Calculated properties

formula; symmetry; method; result
CsTl₂NbSe₄; I222; r2SCAN+rVV10; "nearest neighbours (Nb–Se) 2.41 Å; nearest neighbours (Tl–Se) 3.04 Å; nearest neighbours (Cs–Se) 3.76 Å"
Ni₃RhGe₄; Pm; r2SCAN meta-GGA; "nearest neighbours (Ni–Ge) 2.32 Å; nearest neighbours (Rh–Ge) 2.39 Å"